First-principles data

compound & system & method & remark & result \\
\hline
reaction Ir(EtCp)(CO)2* → Ir(cyclo[C(CHCH3)CHCHCHCH])(CO)2* + H* on Ir(111) precovered with 5.6 NH per nm² & slab area 1.61 × 10⁻¹⁴ cm² per cell & optB88-vdW//rev-vdW-DF2 & the same calculation in rev-vdW-DF2 missed its lab check on clean surfaces' barriers; the layer rearranges into a higher form than its reference, and a lower one may exist; an adsorbate's ring lies on the surface, and has nearly left its metal; the layer has a lower arrangement that the search missed; the search may have missed a lower arrangement of the layer & activation barrier relative to the adsorbed reactant 0.74 eV \\
reaction SiH3Cl* → SiH3* + Cl* on Si-terminated tetragonal MoSi2(112) precovered with 3.6 (Cp) per nm² & slab area 1.65 × 10⁻¹⁴ cm² per cell & rev-vdW-DF2 & this method missed its lab check on clean surfaces' barriers; the barrier may be too high, as the path starts above the reactants' lowest state; the layer rearranges into a higher form than its reference, and a lower one may exist; the search may have missed a lower arrangement of the layer & activation barrier relative to the adsorbed reactant 1.24 eV; apparent activation energy relative to the gas-phase reactant 0.94 eV \\
cyclo[C(CH$_{2}$O)CHCHCHCH]* → cyclo[C(CHO)CHCHCHCH]* + H* on Pt(111) & - & RPBE//rev-vdW-DF2 & - & activation barrier relative to the adsorbed reactant 0.45 eV \\
AlHF* → AlH* + F* on the Al-terminated NiAl(100) surface & - & r2SCAN+rVV10//rev-vdW-DF2 & the same calculation in rev-vdW-DF2 missed its lab check & activation barrier relative to the adsorbed reactant 0.54 eV \\
reaction RuCp2* → Ru(Cp)* + (Cp)* on Ru(0001) precovered with 7.5 CO per nm² & slab area 1.59 × 10⁻¹⁴ cm² per cell & r2SCAN+rVV10//rev-vdW-DF2 & the same calculation in rev-vdW-DF2 missed its lab check on clean surfaces' barriers; DFT didn't follow the whole path & activation barrier relative to the adsorbed reactant 1.18 eV \\
Nb(CH$_{3}$)$_{3}$Cl$_{2}$* → Nb(CH$_{2}$)(CH$_{3}$)$_{2}$Cl$_{2}$* + H* on Si-terminated NbSi$_{2}$(10$\bar{1}$2) with 9.8 H nm⁻² preadsorbed & slab area 1.53 × 10⁻¹⁴ cm² per cell & RPBE//rev-vdW-DF2 & the layer rearranges into a higher form than its reference, and a lower one may exist; the surface itself rearranges; the reactant is unbound in this method, so this means little & activation barrier relative to the adsorbed reactant 0.56 eV \\
the reaction MoCp2Cl2* → Mo(cyclo[CCHCHCHCH])CpCl2* + H* on Mo(110) precovered with 5.7 CH3 per nm² & 1.75 nm² cell & optB88-vdW//rev-vdW-DF2 & the same calculation in rev-vdW-DF2 missed its lab check on clean surfaces' barriers; an adsorbed state may be short-lived & activation barrier relative to the adsorbed reactant 0.28 eV \\
Al(N(CH$_{3}$)$_{2}$)(CH$_{3}$)* -> Al(CH$_{3}$)* + N(CH$_{3}$)$_{2}$* on D023-ZrAl$_{3}$(110), Al terminated & - & RPBE//rev-vdW-DF2 & - & activation barrier relative to the adsorbed reactant 0.59 eV \\
reaction Ni(CH2CHCH2)* → Ni* + CH2CHCH2* on Si-terminated NiSi2(111) precovered with 15.6 Ni per nm² & slab area 1.15 × 10⁻¹⁴ cm² per cell & RPBE//rev-vdW-DF2 & the saddle has no imaginary mode on a rigid slab; DFT didn't follow the whole path & activation barrier relative to the adsorbed reactant 1.42 eV; reverse barrier referenced to the products adsorbed separately 0.68 eV \\
CH$_{2}$CHCH* → CH$_{2}$CCH* + H* on the Al-terminated Ni$_{2}$Al$_{3}$(10$\bar{1}$1) surface & - & r2SCAN+rVV10//rev-vdW-DF2 & the same calculation in rev-vdW-DF2 missed its lab check & activation barrier relative to the adsorbed reactant 1.16 eV \\
reaction Sc(Me-amd)Cp2* → Sc(Me-amd)(Cp)* + (Cp)* on Sc/Si-terminated ScSi(010) (axes c < a < b) & Me-amd: N,N'-dimethylacetamidinate & r2SCAN+rVV10//rev-vdW-DF2 & the same calculation in rev-vdW-DF2 missed its lab check; an adsorbate's ring lies on the surface, and has nearly left its metal & activation barrier relative to the adsorbed reactant 0.09 eV \\
the reaction CH3CO* → CH2CO* + H* on Al/Ru-terminated RuAl(110) & - & rev-vdW-DF2 & this method missed its lab check & activation barrier relative to the adsorbed reactant 0.51 eV \\